Simulation summary

Crystal & Space group & Theory & g(E$_F$) [per eV per atom] \\
\hline
La$_6$Pd$_2$Al & #71 & r²SCAN & 0.89 \\
CaMg$_5$Au$_2$ & #71 & r²SCAN & 0.43 \\
Ta$_5$Co & #12 & r²SCAN & 0.68 \\
Pd8CuSi2 & C2/m & r²SCAN & 0.36 \\
Ce$_2$Sb & #139 & r2SCAN+rVV10 & 1.30 \\
La5RuBi2 & Pnma & r2SCAN+rVV10 & 0.88 \\
Ce$_5$P$_4$S & #71 & r²SCAN & 0.52 \\
Zr2V17 & R-3m & r²SCAN & 0.88 \\
ScMgPdAg & F-43m & r²SCAN & 0.61 \\
ScCrPd$_6$ & #123 & r²SCAN & 0.88 \\
Zr$_2$Fe$_2$Ir$_2$GaAl & #115 & r²SCAN & 0.36 \\
Sc$_5$Ir$_2$Ga$_5$ & #71 & r²SCAN & 0.61 \\
Ti3TaNb4 & Immm & r²SCAN & 1.38 \\
La$_3$Pt$_2$AuIn$_3$ & #189 & r²SCAN & 0.52 \\
Ba$_5$La$_3$Ga$_4$O$_{16}$ & #1 & r²SCAN & 0.43 \\
Sc$_2$As & #189 & r²SCAN & 0.49 \\
Mg$_2$ZrPd & #63 & r²SCAN & 0.61 \\
Ba$_3$Ag$_2$Ga$_4$ & #12 & r²SCAN & 0.55 \\
YPd$_2$F$_8$ & #12 & r²SCAN & 0.11 \\
CaPdCd & #62 & r²SCAN & 0.40 \\
ZrCuAs$_2$ & #139 & r²SCAN & 0.32 \\
Zr$_9$Co$_7$In$_{14}$ & #225 & r²SCAN & 0.26 \\
IrNb3S8 & C2/c & r2SCAN+rVV10 & 0.33 \\
La$_2$Cu$_2$Zn$_{15}$ & #166 & r²SCAN & 0.38 \\